Computed values

[DFT (r2SCAN)] trigonal In1 N1 Ti1 Zr1 (space group #164), neutral Zr vacancy (V_Zr): M_tot(with vacancy) − M_tot(pristine) = 0.00 μB
[DFT-PBEsol] orthorhombic C1 Fe2 Si1 Th1 (131) surface (space group #63), spin polarization neglected: surface formation energy = 2.41 J m⁻²
[DFT (r2SCAN)] NbMo3B4 (space group Amm2): mass density = 8.33 g/cm³, energy relative to the most stable decomposition products = 7 meV/atom, cohesive energy Ec = 6.59 eV per atom, Fermi-level density of states = 0.38 per eV per atom
[r²SCAN+rVV10] rhombohedral F6 Li1 Ta1 (space group #148): mass density = 5.08 g/cm³, energy relative to the most stable decomposition products = -70 meV/atom, cohesive energy Ec = 5.42 eV per atom